Calculated properties

zinc-blende GaAs, silicon–magnesium complex (Si_Ga–Mg_Ga), charge 0, atom: As with 1 Si at 2.35 Å, 2 Ga at 2.46 Å and 1 Mg at 2.57 Å, 2.4 Å from the defect | PBEsol ΔSCF on r²SCAN geometries (remark: such values missed their lab check; one k-point can split like atoms by about 0.3 eV) | core-level As 3d binding-energy shift (relative to the perfect crystal) -0.03 eV
c-BAs, bismuth on the boron site, charge 0, atom: As with 3 B at 2.02 to 2.04 Å and 1 Bi at 2.59 Å, 2.6 Å from the defect | r²SCAN ΔSCF (remark: such values missed their lab check; one k-point can split like atoms by about 0.3 eV) | core-level As 3d binding-energy shift (relative to the perfect crystal) -0.59 eV | initial-state part of the As 3d shift (relative to the perfect crystal) -0.16 eV | final-state (screening) part of the As 3d shift (relative to the perfect crystal) -0.43 eV